Relaxed structures from a DFT study of an adlayer of dmap on Al-terminated NiAl(100)

They can include metastable forms and reference structures, such as a clean host or a free molecule. Learned potentials proposed many of the starting structures, and made any amorphous part.

A slab (Al48Ni36), relaxed in rev-vdW-DF2 with the first 48 atoms held:
84
Lattice="10.3862 0 0 -3.9947 9.5872 0 0 0 30" pbc="T T F"
Al 1.997 0.4 6
Al 5.992 1.198 6
Al -0.399 1.997 6
Al 3.595 2.796 6
Al 7.59 3.595 6
Al 1.198 4.394 6
Al 5.193 5.193 6
Al -1.198 5.992 6
Al 2.796 6.791 6
Al 6.791 7.59 6
Al 0.399 8.389 6
Al 4.394 9.188 6
Ni 0 0 7.44
Ni 3.995 0.799 7.44
Ni 7.989 1.598 7.44
Ni 1.598 2.397 7.44
Ni 5.593 3.196 7.44
Ni -0.799 3.995 7.44
Ni 3.196 4.794 7.44
Ni 7.19 5.593 7.44
Ni 0.799 6.392 7.44
Ni 4.794 7.19 7.44
Ni -1.598 7.989 7.44
Ni 2.397 8.788 7.44
Al 1.997 0.4 8.881
Al 5.992 1.198 8.881
Al -0.399 1.997 8.881
Al 3.595 2.796 8.881
Al 7.59 3.595 8.881
Al 1.198 4.394 8.881
Al 5.193 5.193 8.881
Al -1.198 5.992 8.881
Al 2.796 6.791 8.881
Al 6.791 7.59 8.881
Al 0.399 8.389 8.881
Al 4.394 9.188 8.881
Ni 0 0 10.321
Ni 3.995 0.799 10.321
Ni 7.989 1.598 10.321
Ni 1.598 2.397 10.321
Ni 5.593 3.196 10.321
Ni -0.799 3.995 10.321
Ni 3.196 4.794 10.321
Ni 7.19 5.593 10.321
Ni 0.799 6.392 10.321
Ni 4.794 7.19 10.321
Ni -1.598 7.989 10.321
Ni 2.397 8.788 10.321
Al 1.997 0.4 11.775
Al 5.992 1.198 11.774
Al -0.399 1.998 11.774
Al 3.595 2.796 11.774
Al 7.59 3.596 11.774
Al 1.198 4.394 11.775
Al 5.193 5.193 11.774
Al -1.199 5.991 11.774
Al 2.797 6.792 11.774
Al 6.791 7.59 11.774
Al 0.4 8.389 11.774
Al 4.393 9.187 11.775
Ni 10.384 0 13.257
Ni 3.994 0.799 13.265
Ni 7.99 1.599 13.26
Ni 1.599 2.396 13.26
Ni 5.593 3.194 13.256
Ni -0.799 3.995 13.263
Ni 3.196 4.794 13.257
Ni 7.19 5.594 13.26
Ni 0.799 6.391 13.258
Ni 4.795 7.189 13.264
Ni -1.596 7.99 13.258
Ni 2.396 8.788 13.26
Al 1.995 0.398 14.627
Al 5.993 1.199 14.626
Al -0.399 1.996 14.627
Al 3.597 2.798 14.627
Al 7.588 3.595 14.626
Al 1.2 4.395 14.627
Al 5.193 5.189 14.626
Al -1.198 5.994 14.626
Al 2.795 6.79 14.626
Al 6.794 7.592 14.626
Al 0.399 8.387 14.629
Al 4.394 9.189 14.627
